Cu7Mn11O24 (space group P1) / r²SCAN+U / formation energy -1.59 eV per atom
Ba2Ir2Sn (space group C2/c) / r2SCAN / formation energy -0.46 eV per atom
NaGeTaO5 (space group C2/c) / r2SCAN / formation energy -2.50 eV per atom
SrRhBi2 (space group Immm) / r2SCAN / formation energy -0.57 eV per atom